Pca2₁ HfO2 with 9.38% Co on cation sites, compensated by vacancies on 4.69% of O sites, zero stress, single Hf29Co3O61 SQS, single domain, axis 1 ∥ long axis, axis 3 ∥ P (fluorite reference) by hybrid DFT (HSE06) (remark: not checked against measurements) => elastic constant C44 70 GPa, elastic constant C55 65 GPa, elastic constant C66 94 GPa
Pca2₁ ZrO2 with 6.25% Ga on cation sites, compensated by vacancies on 1.56% of O sites, (111) layer strained biaxially by +1%, random alloy modelled by a single Zr30Ga2O63 SQS, no domain walls, long axis as 1 and polarization direction as 3, fluorite taken as the nonpolar reference by DFT (r2SCAN) (remark: not checked against measurements) => elastic constant C44 69 GPa, elastic constant C55 49 GPa, elastic constant C66 88 GPa
Pca2₁ Hf0.5Zr0.5O2 with 6.25% Al on cation sites, compensated by vacancies on 1.56% of O sites, (111) layer strained biaxially by -1%, random alloy modelled by a single Hf15Zr15Al2O63 SQS, no domain walls, long axis as 1 and polarization direction as 3, fluorite taken as the nonpolar reference by DFT-PBEsol (remark: not checked against measurements) => elastic constant C44 71 GPa, elastic constant C55 52 GPa, elastic constant C66 99 GPa
Pca2₁ HfO2 with 3.12% Mg on cation sites, compensated by vacancies on 1.56% of O sites, (111) layer strained biaxially by +1%, random alloy modelled by a single Hf31MgO63 SQS, no domain walls, long axis as 1 and polarization direction as 3, fluorite taken as the nonpolar reference by DFT-PBEsol (remark: not checked against measurements) => elastic constant C44 81 GPa, elastic constant C55 75 GPa, elastic constant C66 114 GPa
Ga–Sc co-doped polar o-phase ZrO2 (Pca2_1) with Ga on 3.12% and Sc on 3.12% of cation sites, compensated by vacancies on 1.56% of O sites, zero stress, single Zr30GaScO63 SQS, single domain, axis 1 ∥ long axis, axis 3 ∥ P (fluorite reference) by r2SCAN+rVV10 (remark: not checked against measurements) => elastic constant C44 75 GPa, elastic constant C55 73 GPa, elastic constant C66 110 GPa
polar orthorhombic (Pca21) ZrO2 with Ba on 6.25% of the cation sites and W on 6.25% of the cation sites, stress-free, one quasi-random Zr28Ba2W2O64 cell, single domain, axis 1 the long one and 3 along the polarization as counted from fluorite by r2SCAN+rVV10 (remark: not checked against measurements) => elastic constant C44 63 GPa, elastic constant C55 57 GPa, elastic constant C66 85 GPa
polar o-phase HfO2:Ce (12.5% of cations) with the Ce atoms clustered on neighbouring sites, fully relaxed Hf28Ce4O64 supercell, single-domain, x_1 along the long axis and x_3 along P, with P referenced to fluorite by hybrid DFT (HSE06) (remark: not checked against measurements) => elastic constant C44 92 GPa, elastic constant C55 79 GPa, elastic constant C66 119 GPa
Pca2₁ Hf0.5Zr0.5O2 with 6.25% La on cation sites, compensated by vacancies on 1.56% of O sites, (111) layer strained biaxially by -1%, random alloy modelled by a single Hf15Zr15La2O63 SQS, no domain walls, long axis as 1 and polarization direction as 3, fluorite taken as the nonpolar reference by DFT-PBEsol (remark: not checked against measurements) => elastic constant C44 83 GPa, elastic constant C55 78 GPa, elastic constant C66 111 GPa
ZrO2:La (Pca2₁, La on 12.5% of cation sites, 3.12% of O sites vacant for charge balance), dopants filling adjacent (010) cation planes in turn, fully relaxed Zr28La4O62 supercell, single-domain, x_1 along the long axis and x_3 along P, with P referenced to fluorite by r2SCAN+rVV10 (remark: not checked against measurements; linear only in small strains) => elastic constant C44 77 GPa, elastic constant C55 60 GPa, elastic constant C66 82 GPa
polar orthorhombic (Pca21) HfO2 with C on 6.25% of the cation sites, stress-free, one quasi-random Hf30C2O64 cell, single domain, axis 1 the long one and 3 along the polarization as counted from fluorite by r2SCAN+rVV10 (remark: not checked against measurements) => elastic constant C44 82 GPa, elastic constant C55 82 GPa, elastic constant C66 116 GPa
Pca2₁ ZrO2 with 12.5% Sb on cation sites, compensated by vacancies on 3.12% of O sites, zero stress, single Zr28Sb4O62 SQS, single domain, axis 1 ∥ long axis, axis 3 ∥ P (fluorite reference) by hybrid DFT (HSE06) (remark: not checked against measurements) => elastic constant C44 70 GPa, elastic constant C55 42 GPa, elastic constant C66 71 GPa
La,Mo-codoped polar orthorhombic HfO2 (Pca2₁) with 6.25% La and 3.12% Mo on the cation sites, zero stress, single Hf29La2MoO64 SQS, single domain, axis 1 ∥ long axis, axis 3 ∥ P (fluorite reference) by DFT (r2SCAN) (remark: not checked against measurements) => elastic constant C44 88 GPa, elastic constant C55 74 GPa, elastic constant C66 115 GPa
polar orthorhombic (Pca21) ZrO2 with N on 3.12% of the anion sites and F on 3.12% of the anion sites, fully relaxed Zr32O60N2F2 supercell, single-domain, x_1 along the long axis and x_3 along P, with P referenced to fluorite by DFT (LDA) (remark: not checked against measurements) => elastic constant C44 84 GPa, elastic constant C55 91 GPa, elastic constant C66 125 GPa
Pca2₁ ZrO2 with 18.8% Bi on cation sites, compensated by vacancies on 4.69% of O sites, zero stress, single Zr26Bi6O61 SQS, single domain, axis 1 ∥ long axis, axis 3 ∥ P (fluorite reference) by DFT-PBEsol (remark: not checked against measurements; a more distorted form of the stress-free polar phase is lower) => elastic constant C44 64 GPa, elastic constant C55 25 GPa, elastic constant C66 76 GPa
ZrO2 in the polar orthorhombic Pca2_1 phase, (111) film with ε_xx = ε_yy = 0% in the film plane, monodomain, index 1 for the long axis, index 3 for the polarization direction relative to fluorite by DFT (r2SCAN) (remark: not checked against measurements) => elastic constant C44 86 GPa, elastic constant C55 84 GPa, elastic constant C66 122 GPa
Pca2₁ HfO2 with 3.12% Ba on cation sites, compensated by vacancies on 1.56% of O sites, (001) layer strained biaxially by -3%, random alloy modelled by a single Hf31BaO63 SQS, no domain walls, long axis as 1 and polarization direction as 3, fluorite taken as the nonpolar reference by DFT (LDA) (remark: not checked against measurements) => elastic constant C44 98 GPa, elastic constant C55 107 GPa, elastic constant C66 150 GPa
polar orthorhombic (Pca21) Hf0.5Zr0.5O2 with Ca on 6.25% of the cation sites and compensating vacancies on 3.12% of the O sites, (111) film at -2% biaxial strain, one quasi-random Hf15Zr15Ca2O62 cell, single domain, axis 1 the long one and 3 along the polarization as counted from fluorite by DFT-PBEsol (remark: not checked against measurements) => elastic constant C44 81 GPa, elastic constant C55 73 GPa, elastic constant C66 105 GPa
Pca2₁ HfO2 with 18.8% Y on cation sites, compensated by vacancies on 4.69% of O sites, zero stress, single Hf26Y6O61 SQS, single domain, axis 1 ∥ long axis, axis 3 ∥ P (fluorite reference) by r2SCAN+rVV10 (remark: not checked against measurements; the polar phase is strongly distorted) => elastic constant C44 76 GPa, elastic constant C55 64 GPa, elastic constant C66 85 GPa
La–Al co-doped polar o-phase HfO2 (Pca2_1) with La on 3.12% and Al on 3.12% of cation sites, compensated by vacancies on 1.56% of O sites, zero stress, single Hf30LaAlO63 SQS, single domain, axis 1 ∥ long axis, axis 3 ∥ P (fluorite reference) by DFT (LDA) (remark: not checked against measurements) => elastic constant C44 92 GPa, elastic constant C55 92 GPa, elastic constant C66 129 GPa
Pca2₁ ZrO2 with 6.25% Ce on the cation sites, (111) layer strained biaxially by +3%, random alloy modelled by a single Zr30Ce2O64 SQS, no domain walls, long axis as 1 and polarization direction as 3, fluorite taken as the nonpolar reference by DFT-PBEsol (remark: not checked against measurements) => elastic constant C44 64 GPa, elastic constant C55 27 GPa, elastic constant C66 69 GPa
Pca2₁ HfO2 with 6.25% Fe on cation sites, compensated by vacancies on 1.56% of O sites, zero stress, single Hf30Fe2O63 SQS, single domain, axis 1 ∥ long axis, axis 3 ∥ P (fluorite reference) by DFT (LDA) (remark: not checked against measurements) => elastic constant C44 83 GPa, elastic constant C55 85 GPa, elastic constant C66 127 GPa
polar orthorhombic (Pca21) ZrO2 with Si on 6.25% of the cation sites and Ce on 6.25% of the cation sites, stress-free, one quasi-random Zr28Si2Ce2O64 cell, single domain, axis 1 the long one and 3 along the polarization as counted from fluorite by DFT-PBEsol (remark: not checked against measurements) => elastic constant C44 62 GPa, elastic constant C55 63 GPa, elastic constant C66 86 GPa
polar orthorhombic (Pca21) HfO2 with Sn on 12.5% of the cation sites, stress-free, one quasi-random Hf28Sn4O64 cell, single domain, axis 1 the long one and 3 along the polarization as counted from fluorite by DFT (LDA) (remark: not checked against measurements) => elastic constant C44 95 GPa, elastic constant C55 92 GPa, elastic constant C66 137 GPa
Ba,Nb-codoped polar orthorhombic ZrO2 (Pca2₁) with 3.12% Ba and 6.25% Nb on the cation sites, zero stress, single Zr29Nb2BaO64 SQS, single domain, axis 1 ∥ long axis, axis 3 ∥ P (fluorite reference) by DFT (r2SCAN) (remark: not checked against measurements) => elastic constant C44 79 GPa, elastic constant C55 75 GPa, elastic constant C66 110 GPa